First-principles data

B2GP-PLYP-D3(BJ)//ωB97X-D3(BJ) run on gas-phase dipolar dissociation e⁻ + CH → C⁺ + H⁻ + e⁻ (remark: not checked against measurements) finished: minimum energy thermochemically required for the reaction at 0 K = 14.17 eV
B2GP-PLYP-D3(BJ)//ωB97X-D3(BJ) run on the gas-phase dissociative electron attachment e⁻ + CF2BrCF2Br → CF2BrCFBr + F⁻, parent molecule: 1,2-dibromotetrafluoroethane (remark: not checked against measurements) finished: minimum energy thermochemically required for the reaction at 0 K = 1.41 eV
CCSD(T)//ωB97X-D3(BJ) run on ionizing electron–Ti(NH2)3 collision in the gas phase that yields the Ti(NH2)2 cation, a neutral NH2 fragment and 2 free electrons (remark: not checked against measurements) finished: minimum energy thermochemically required for the reaction at 0 K = 10.64 eV
r²SCAN-D4//ωB97X-D3(BJ) run on gas-phase dissociative electron attachment e⁻ + InMe2(PH3) → InMe(PH3)⁻ + CH3 (remark: not checked against measurements) finished: minimum energy thermochemically required for the reaction at 0 K = 0.91 eV
r²SCAN-D4//ωB97X-D3(BJ) run on dissociative (e,2e) reaction of gas-phase CFClI leading to neutral CFCl and the I⁺ ion (remark: not checked against measurements) finished: minimum energy thermochemically required for the reaction at 0 K = 11.92 eV
ωB97M-V//ωB97X-D3(BJ) run on F⁻ formation from gaseous MoF3Cl by electron-induced ion-pair dissociation, leaving MoF2Cl⁺ (remark: not checked against measurements) finished: minimum energy thermochemically required for the reaction at 0 K = 10.48 eV
B2GP-PLYP-D3(BJ)//ωB97X-D3(BJ) run on gas-phase dissociative ionization e⁻ + AlH2(NMe3) → AlH2⁺ + NMe3 + 2 e⁻ (remark: not checked against measurements) finished: minimum energy thermochemically required for the reaction at 0 K = 8.25 eV
ωB97M-V//ωB97X-D3(BJ) run on dissociative (e,2e) reaction of gas-phase SrBr2 leading to neutral SrBr and the Br⁺ ion (remark: not checked against measurements) finished: minimum energy thermochemically required for the reaction at 0 K = 16.04 eV
r²SCAN-D4//ωB97X-D3(BJ) run on reaction SiF(OH)3(g) + e⁻ → Si(OH)3⁺(g) + F(g) + 2e⁻ (remark: not checked against measurements) finished: minimum energy thermochemically required for the reaction at 0 K = 13.70 eV
B2GP-PLYP-D3(BJ)//ωB97X-D3(BJ) run on gas-phase dissociative ionization e⁻ + SiH2=NH → SiH2⁺ + NH + 2 e⁻, parent molecule: silanimine (remark: not checked against measurements) finished: minimum energy thermochemically required for the reaction at 0 K = 13.57 eV
PBE0-D3(BJ)//ωB97X-D3(BJ) run on gas-phase dissociative ionization e⁻ + acnac → CH3C(O)CHC(CH3)N + CH3⁺ + 2 e⁻, parent molecule: the neutral radical of the 4-methylamino-3-penten-2-onato ligand (remark: not checked against measurements) finished: minimum energy thermochemically required for the reaction at 0 K = 13.02 eV
ωB97M-V//ωB97X-D3(BJ) run on gas-phase dissociative ionization e⁻ + TiCpF → TiCp + F⁺ + 2 e⁻ (remark: not checked against measurements; a ground state's spin is unsure) finished: minimum energy thermochemically required for the reaction at 0 K = 24.18 eV